monoclinic Br2H6N2Sr (C2/m)
functional: r2SCAN+rVV10
formation energy: -0.95 eV per atom